Computed values

According to SCAN, NiPtFeMn (Pmmm, No. 47) (+1.5% (001) biaxial strain) has a magnetization M of 2.04 μ_B/atom.